Computed values

Fe3CrV4O16 (C2)
functional: r2SCAN+U
density: 3.90 g/cm³
energy above competing phases: 13 meV/atom

triclinic SnHf7O16 (No. 1)
functional: r2SCAN
density: 9.71 g/cm³
energy above competing phases: 31 meV/atom
cohesive energy: 7.41 eV/atom

Sc3Co11B4 (P6/mmm)
functional: r2SCAN
density: 6.86 g/cm³
energy above competing phases: 51 meV/atom
cohesive energy: 5.24 eV/atom
states at Fermi level: 0.57 per eV per atom

tenorite (copper monoxide)
functional: r2SCAN+U+rVV10
density: 6.46 g/cm³
observed: density 6.45 g/cm³ (298 K)

tetragonal ScBaON (No. 129)
functional: r2SCAN
density: 5.26 g/cm³
cohesive energy: 5.82 eV/atom

cubic Ge3Sb4O12 (No. 220)
functional: r2SCAN
density: 5.07 g/cm³
energy above competing phases: 8 meV/atom
cohesive energy: 4.54 eV/atom

SrCaCuO2I2 (Cmcm)
functional: r2SCAN+U+rVV10
density: 5.13 g/cm³
energy above competing phases: 21 meV/atom

trigonal MgBiSbO6 (No. 150)
functional: r2SCAN+rVV10
density: 6.94 g/cm³
energy above competing phases: 39 meV/atom
cohesive energy: 4.37 eV/atom